Computed values

| formula | symmetry | experimental value | functional | result |
|---|---|---|---|---|
| Rh14IrZn | Amm2 | - | DFT (r2SCAN) | Rh 4d electron count per atom (filled states) 8.2; mean energy of the filled rhodium 4d states measured from the Fermi level -3.08 eV; Ir 5d electron count per atom (filled states) 7.9; mean energy of the filled iridium 5d states measured from the Fermi level -3.46 eV; Zn 3d electron count per atom (filled states) 10; mean energy of the filled zinc 3d states measured from the Fermi level -7.13 eV |
| FrKTe₅ | Cm | - | r²SCAN+rVV10 | cell volume per atom 40 Å^3/atom |
| MnTiO3 | R-3c | MnTiO3 (R-3): ordered moment 4.6 μB (for Mn, neutron diffraction) | hybrid DFT (HSE06) | magnitude of the largest Mn magnetic moment within atomic spheres 4.12 μ_B |
| Cu₂MgRh | I4̄m2 | - | DFT (r2SCAN) | Rh 4d electron count per atom (filled states) 8.9; mean energy of the filled rhodium 4d states measured from the Fermi level -2.00 eV; Cu 3d electron count per atom (filled states) 9.8; mean energy of the filled copper 3d states measured from the Fermi level -2.73 eV |
| Ni₃P₂ | C2/m | - | DFT (r2SCAN) | electronic DOS at the Fermi energy 0.44 per eV per atom |
| BiHf₂Ni₂ | P4/mbm | - | DFT (r2SCAN) | reflectance at 450 nm 53 %; reflectance at 550 nm 52 %; reflectance at 633 nm 56 %; reflectance at 650 nm 58 % |
| 3R-tantalum carbosulfide | - | - | r²SCAN+rVV10 | C11 302 GPa; C12 65.3 GPa; C13 20.4 GPa; C33 57.3 GPa; C44 15.1 GPa; C14 -5.2 GPa |
| AgAl3 | P-1 | - | DFT (r2SCAN) | unscreened plasma frequency 8.21 eV; root mean square (RMS) electron velocity on the Fermi surface 11.3 ×10⁵ m/s; ρ0 × λ 8.69 ×10⁻¹⁶ Ω m²; smallest intraband plasma frequency 7.83 eV; ωp,max 8.80 eV; electrical resistivity times electron mean free path (ρ·λ) for transport along the best axis 7.74 ×10⁻¹⁶ Ω m² |
| CuKSTe₂Zr | Cmcm | - | r²SCAN+rVV10 | NN Cu–S separation 2.33 Å; NN Cu–Te separation 2.58 Å; NN Zr–S separation 2.66 Å; NN K–S separation 3.29 Å |
| GaGeSe₃ | P3̄1m | - | r²SCAN+rVV10 | bulk modulus K 36 GPa |
| Al₁₆Ir₇Sc₆ | Fm3̄m | - | DFT (r2SCAN) | mean Sc Bader volume 12.8 Å^3; mean Ir Bader volume 38.4 Å^3; mean Al Bader volume 7.5 Å^3 |
| Ag₂AsBaBi | P4/nmm | - | r²SCAN+rVV10 | magnitude of CQ(Bi) 581 MHz; maximum bismuth nuclear quadrupole resonance (NQR) frequency 96.8 MHz; electric field gradient Vzz at As 5.06 ×10²¹ V/m²; η of the EFG at As 0.00; magnitude of CQ(As) 38.1 MHz; maximum arsenic nuclear quadrupole resonance (NQR) frequency 19.0 MHz |